Computed values

We ran PBE+D4 on Hg2PBr (R3m) (+3% biaxial strain in the (0001) plane, other dimensions held) and found that its calculated energy gap is 0.00 eV.

We ran GGA-PBE on PbRuO3 (Pm-3m) (at 10 GPa) and found that its calculated energy gap is 0.00 eV.